Simulation summary

Calculations on Lu<sub>3</sub>O<sub>4</sub>Br in P4/mmm, #123 with AM05 yield a calculated band gap of 1.02 eV.

Calculations on ε1-tricopper germanide in Pmmn, #59 (+0.75% isotropic strain within the (001) plane) with r²SCAN yield a DOS near E<sub>F</sub> (about ±0.2 eV) of 0.259 states/eV per atom, a strain energy E<sub>s</sub> of 0.673 meV atom⁻¹ and an average in-plane stress (σ<sub>xx</sub> + σ<sub>yy</sub>)/2 (tensile > 0) of 1.296 GPa.

Calculations on Ca<sub>5</sub>OSe<sub>4</sub> in I-4m2, #119 with r²SCAN yield a volume per atom of 29.7 Å3/atom.

Calculations on Cs3AuI2 in I4/mmm with WC (remark: doubtful: it includes the strain energy of another functional's geometry) yield an E<sub>f</sub> of -1.17 eV per atom.

With r²SCAN, we obtain for TiWSi in I4mm a ρ(300 K) of 32.2 micro-ohm cm.

With r2SCAN+D3(BJ), we obtain for gallium orthovanadate in I4<sub>1</sub>/a, #88 (remark: doubtful: it relaxed to a cell whose proportions differ from the given one's by over 8%) a minimum optical phonon frequency ω<sub>min</sub> at the Γ point (imaginary modes negative) of 76.42 cm-1, an orientationally averaged electronic relative permittivity ε<sub>r</sub>,∞ of 4.414, a n<sub>∞</sub> (orientational average) of 2.101 and an optical anisotropy Δn (n<sub>e</sub> − n<sub>o</sub>) of -0.309.

With r²SCAN, we obtain for ScGa<sub>4</sub>AlSb<sub>6</sub> in P3m1, #156 a calculated density of 4.977 g/cm^3, an average distance from each atom to its closest neighbor of 2.675 angstrom, a length of lattice vector a of 4.366 angstrom, a unit cell dimension c of 21.85 angstrom and a mean bond length between the Sc site and its 4 nearest neighbours of 2.829 angstrom.

Calculations on MgHfAs<sub>2</sub> in R-3m, #166 with r2SCAN+SOC yield a calculated band gap of 0.00 eV.

Calculations on V<sub>2</sub>Ir<sub>3</sub>Mg in P4/mmm, #123 (at the lattice parameters of V<sub>2</sub>Ir<sub>3</sub>Al) with GGA-PBEsol yield a DOS near E<sub>F</sub> (about ±0.2 eV) of 0.897 states/eV per atom, a direction-averaged Drude plasma frequency of 6.024 eV, an in-plane Drude plasma frequency of 6.372 eV, a c-axis Drude plasma frequency of 5.258 eV, an orientationally averaged ρλ figure of merit of 7.155 10⁻¹⁶ Ω m² and a bulk resistivity × MFP, basal plane of 6.153 10⁻¹⁶ Ω m².

Calculations on Ba<sub>2</sub>MgSeO<sub>6</sub> in Fm-3m, #225 with MACE-MPA-0+D3(BJ) (machine-learned potential) (remark: without LO-TO splitting) yield a highest-frequency Γ mode without LO–TO splitting of 632 cm-1.

Calculations on Mo<sub>2</sub>Zn in P-3m1, #164 with LDA yield an E<sub>f</sub> of 0.08 eV per atom.

With HSE, we obtain for SnSiS<sub>4</sub> in I-4, #82 a calculated lowest direct bandgap of 3.481 eV.

With LAK, we obtain for Pb2SnSTe2 in P3m1 (at 6 GPa) a calculated lowest direct bandgap of 0.710 eV.

With HSE, we obtain for Cs2KRbSeS in I212121 a highest Gamma-point phonon wavenumber of the calculated cell of 153.3 cm-1 and a mixing energy relative to Cs<sub>2</sub>KRbS<sub>2</sub> and Cs<sub>2</sub>KRbSe<sub>2</sub> in the P-4m2 structure of 2.126 meV atom⁻¹.

Calculations on RbK3Na2As2 (rubidium potassium sodium arsenide) in #156 (uniaxial strain ε = -3% along [11-20]) with GGA-PBEsol yield a strain energy E<sub>s</sub> of 2.770 meV atom⁻¹ and a uniaxial stress (tension positive) of -0.922 GPa.

Calculations on Ag<sub>3</sub>TaSe<sub>2</sub>Te<sub>2</sub> in Cmm2, #35 with TASK yield a m<sub>h</sub>* (harmonic average over directions) of 0.560 m0.

With MACE-MPA-0 (machine-learned potential), we obtain for Ba<sub>2</sub>ScO<sub>3</sub> in Immm, #71 (+1.5% uniaxial deformation along [001]) (remark: without LO-TO splitting) a highest-frequency Γ mode without LO–TO splitting of 374 cm-1.

Calculations on Cs<sub>2</sub>Li<sub>4</sub>AsSb in Pmm2, #25 with PET-MAD-S 1.6 (machine-learned potential) (remark: without LO-TO splitting) yield a highest-frequency Γ mode without LO–TO splitting of 438 cm-1.

Calculations on Zr<sub>3</sub>TiF<sub>8</sub> in R3m, #160 with HSE06+D3 yield a calculated density of 4.904 g/cm^3, an average distance from each atom to its closest neighbor of 2.177 angstrom, a length of lattice vector a of 6.026 angstrom, a unit cell dimension c of 15.29 angstrom, an average distance between Ti and its 6 nearest neighbours of 2.150 angstrom and an average distance between Zr and its 6 nearest neighbours of 2.214 angstrom.

With SCAN+rVV10, we obtain for Ti<sub>6</sub>PdIn in Pm-3, #200 an E<sub>f</sub> of -0.34 eV per atom.

With HSE, we obtain for Ca<sub>3</sub>ZnAg<sub>2</sub> in P4/mmm, #123 an E<sub>f</sub> of -0.23 eV per atom.

With TM, we obtain for CrGa2O4 in P-3m1 a calculated band gap of 0.00 eV.

With GGA-PBEsol, we obtain for Mg<sub>3</sub>Cd<sub>2</sub>ZnSe<sub>6</sub> in P3m1, #156 a calculated band gap of 1.07 eV.

With r2SCAN+D3(BJ), we obtain for SrInGe in C2/m, #12 a calculated band gap of 0.00 eV.